First-principles data

Crystal & Symmetry & measured & Functional & Calculated band gap E$_g$ [eV] \\
\hline
anti-Ruddlesden-Popper Ba$_4$Sb$_2$O & I4/mmm, no. 139 & - & DFT-HSE06 & 1.2 \\
tetragonal BaSr$_2$SiO$_5$ & I4/mcm, no. 140 & - & DFT-r2SCAN & 4.5 \\
LiF & P63/mmc & LiF (Fm-3m): band gap = 13.7 eV (single crystal, optical absorption) & DFT-HSE06 & 11.5 \\
BaAc2O4 & I-42d & - & DFT-PBE & 3.6 \\
trigonal iron trifluoride (FeF$_3$) & P$\bar{3}$1c, no. 163 & - & r2SCAN+U & 4.1 \\
tetragonal Mn$_2$Ni$_3$Ge & P4/nmm, no. 129 & - & DFT-r2SCAN & 0.0 \\